Q: What does MACE-MPA-0 (machine-learned potential) give for Al2Fe4NbTa (#166)?
A: The atomic volume is 13.0 Å^3/atom.

Q: What does DFT (PBEsol) give for a neutral Se antisite on the Pb site (next to 5 S and 1 Se) in Pb3S2Se (#2) (36-atom supercell) (remark: doubtful: the moment doesn't fit the electron count, so bands are partly filled on this k-mesh)?
A: The net spin magnetic moment per cell is 0.667 μB and the maximum atom-resolved spin moment is 0.164 μB.

Task: estimate the DFT (PBEsol) result for GaAl3Sb3As (#160).
Answer: G_Hill 31.47 GPa, polycrystalline Young's modulus (Hill) 79.74 GPa, maximum zone-centre vibrational frequency of the computational cell 338.2 cm^-1 and ΔE_mix vs. P-43m Al3GaSb4 and P-43m Al3GaAs4 22.54 meV atom⁻¹

Q: What does DFT (PBEsol) give for Se-site Sb in a sheet of ordered AlTe0.5Se0.5 (substitution level 1/9) (remark: doubtful)?
A: The ionization energy is 5.17 eV.

Task: estimate the SevenNet-l3i5 (machine-learned potential) result for a neutral Al vacancy (site 2 of 3) in LuAl3O6 (R3) (40-atom cell, from the pure elements).
Answer: formation energy 11.02 eV

Q: What does DFT (PBEsol) give for the (100) surface of In2SeS (Pmn21) (8.2 Å film) (remark: doubtful: it includes the strain energy of another functional's geometry)?
A: The surface energy per unit area is 0.49 J m⁻².

Q: What does PBE+D3(BJ) give for a 2D sheet of SnVS4 (#10) (1-layer)?
A: The cleavage energy is 0.44 J m⁻².

Task: estimate the DFT (PBE) result for Sb substituting for Sn (site 8 of 10) in Sn5Ge (P1) (1 in 20).
Answer: density of states N(E) averaged over approximately E_F ± 0.4 eV 0.147 states/eV per atom

Task: estimate the DFT (PBEsol) result for HgCd2S3 (#119) (ε_biaxial = +1%, strain plane (001)).
Answer: calculated max. energy gap near E_F 0.349 eV and calculated occupied-unoccupied gap 0.349 eV

Q: What does PET-OMAD-S+D3(BJ) (machine-learned potential) give for Cd4TeS3 (P-43m)?
A: The atomic volume is 26.1 Å^3/atom.

Q: What does DFT (PBE) give for a (110)-oriented surface of ordered Hf0.5Ti0.5N (#123) (6.6 Å slab)?
A: The electron work function is 2.45 eV.

Task: estimate the DFT (PBEsol) result for a (100)-oriented surface of orthorhombic NiTiSi (#62) (12.2 Å slab).
Answer: electron work function 4.77 eV